Calculated properties

According to DFT-r2SCAN, Cs4K3Ge13 (space group P3m1) has a formation energy of -0.10 eV/atom.

At the DFT-r2SCAN level, Ba2O (space group Ibam) shows a formation energy of -1.87 eV/atom.

At the DFT-r2SCAN level, Sc3Ru4Al12 (space group P63/mmc) shows a formation energy of -0.68 eV/atom.

According to DFT-r2SCAN, Fe4Co (space group I4/mmm) has a formation energy of -0.11 eV/atom.